Q: What does HSE06+D3 give for Cl (C2/m)?
A: The calculated lowest direct band-gap energy E$_{dir}$ is 4.024 eV and the ΔE relative to I$\bar{4}$3m is -58.22 meV/atom.

Q: What does r2SCAN50 give for MgCdZn$_{2}$TeSe$_{3}$ (No. 6)?
A: The calculated lowest direct band-gap energy E$_{dir}$ is 3.747 eV.

Q: What does HSE06 give for Ga2Bi2S5 (P-3m1) (on the lattice of Ga2Bi2Se5) (remark: doubtful)?
A: The calculated lowest direct band-gap energy E$_{dir}$ is 0.483 eV.

Q: What does PBEsol give for ZnAl$_{3}$AsTe$_{4}$ (No. 1)?
A: The calculated lowest direct band-gap energy E$_{dir}$ is 1.616 eV.

Task: estimate the mBEEF result for BaMgC$_{2}$N$_{4}$ (No. 166).
Answer: calculated lowest direct band-gap energy E$_{dir}$ 3.247 eV

Q: What does EV93 give for Cd$_{4}$SnTe$_{5}$ (No. 44)?
A: The calculated lowest direct band-gap energy E$_{dir}$ is 1.566 eV.

Q: What does HSE06 give for Ga$_{2}$Al$_{5}$P$_{4}$As$_{3}$ (No. 160)?
A: The calculated lowest direct band-gap energy E$_{dir}$ is 2.517 eV.

Q: What does rVV10 give for C$_{7}$H$_{3}$F$_{2}$As (No. 11) (2 GPa)?
A: The calculated lowest direct band-gap energy E$_{dir}$ is 2.170 eV.

Q: What does HSE06 give for Cu$_{2}$HPSe$_{4}$ (No. 1) (keeping the Cu$_{2}$HPS$_{4}$ lattice)?
A: The calculated lowest direct band-gap energy E$_{dir}$ is 1.750 eV.

Q: What does evGW0@r2SCAN give for Rb$_{2}$Pb$_{2}$AsP (No. 160)?
A: The calculated lowest direct band-gap energy E$_{dir}$ is 0.675 eV.

Q: What does evGW0@PBEsol give for La$_{4}$Cu$_{4}$O$_{4}$SSe$_{3}$ (No. 99) (ε_[110] = +1.6%, uniaxial)?
A: The calculated lowest direct band-gap energy E$_{dir}$ is 2.680 eV.

Q: What does HSE06 give for Cd$_{3}$Hg$_{2}$Se$_{3}$TeS (No. 8)?
A: The calculated lowest direct band-gap energy E$_{dir}$ is 0.698 eV.

Task: estimate the r²SCAN result for MgZn4S4Te (I-4m2) (on the lattice of MgCd4S4Te).
Answer: calculated lowest direct band-gap energy E$_{dir}$ 1.224 eV

Q: What does GW (G0W0 from r2SCAN) give for SnSi$_{4}$C$_{5}$ (No. 156)?
A: The calculated lowest direct band-gap energy E$_{dir}$ is 3.328 eV.

Task: estimate the MS0 result for Fe2As2N3Br3 (P1).
Answer: calculated lowest direct band-gap energy E$_{dir}$ 0.658 eV

Task: estimate the HSE06+D3 result for C$_{2}$H$_{6}$O$_{6}$ (No. 14).
Answer: calculated lowest direct band-gap energy E$_{dir}$ 5.530 eV

Q: What does PBEsol give for Cd$_{5}$Zn$_{2}$S$_{6}$Se (No. 160) (ε_[0001] = -1%, uniaxial)?
A: The calculated lowest direct band-gap energy E$_{dir}$ is 1.074 eV.

Task: estimate the r²SCAN result for Pb$_{2}$SrCaTe$_{4}$ (No. 10).
Answer: calculated lowest direct band-gap energy E$_{dir}$ 1.901 eV

Q: What does DD-PBE0+SOC give for HfSn$_{3}$O$_{8}$ (No. 89)?
A: The calculated lowest direct band-gap energy E$_{dir}$ is 3.595 eV and the median energy of optical excitations is 10.61 eV.

Q: What does GW (G0W0 from PBEsol) give for In2Al3PAs4 (Imm2)?
A: The calculated lowest direct band-gap energy E$_{dir}$ is 1.760 eV.

Task: estimate the r2SCANh result for In$_{3}$AlNAs$_{3}$ (No. 156) (+2.4% isotropic strain within the (0001) plane).
Answer: calculated lowest direct band-gap energy E$_{dir}$ 0.201 eV

Task: estimate the HSE06 result for Rb$_{2}$AuI$_{3}$Br$_{2}$ (No. 2).
Answer: calculated lowest direct band-gap energy E$_{dir}$ 0.697 eV

Task: estimate the HSE06 result for Rb$_{2}$K$_{2}$CdP$_{2}$ (No. 166).
Answer: calculated lowest direct band-gap energy E$_{dir}$ 1.578 eV

Task: estimate the r²SCAN result for Cd$_{3}$HgZn$_{4}$Se$_{8}$ (No. 160) (4.5 GPa).
Answer: calculated lowest direct band-gap energy E$_{dir}$ 0.733 eV

Q: What does r2SCAN+D3(BJ) give for InAl3P2SbAs (Cm) (+2% biaxial strain in the (100) plane)?
A: The calculated lowest direct band-gap energy E$_{dir}$ is 1.120 eV.

Task: estimate the r2SCAN0 result for cubic WO$_{3}$ (shear strain of +1.5% between the [110] and [001] directions).
Answer: calculated lowest direct band-gap energy E$_{dir}$ 3.767 eV
Experimentally, unstrained WO3 (P21/c) has a smallest direct gap of 3.5 eV (direct optical gap, photoelectrochemical).

Task: estimate the HSE06+D3 result for C$_{2}$H$_{8}$N$_{2}$ (No. 14) (4 GPa).
Answer: calculated lowest direct band-gap energy E$_{dir}$ 6.235 eV

Task: estimate the AM05 result for BaPb$_{3}$S$_{4}$ (No. 65).
Answer: calculated lowest direct band-gap energy E$_{dir}$ 0.925 eV

Task: estimate the LDA result for C$_{10}$H$_{24}$Cu$_{2}$N$_{4}$O$_{8}$ (No. 2) (2 GPa) (remark: not the ground state).
Answer: calculated lowest direct band-gap energy E$_{dir}$ 0.348 eV

Task: estimate the r²SCAN result for C$_{8}$H$_{8}$BrNSe$_{2}$ (No. 4).
Answer: calculated lowest direct band-gap energy E$_{dir}$ 1.744 eV

Q: What does r²SCAN give for CdSnZn2Te4 (I-4) (+1.5% biaxial strain in the (001) plane, other dimensions held)?
A: The calculated lowest direct band-gap energy E$_{dir}$ is 1.571 eV.

Task: estimate the PBEsol result for K$_{2}$UO$_{4}$ (No. 65).
Answer: calculated lowest direct band-gap energy E$_{dir}$ 2.096 eV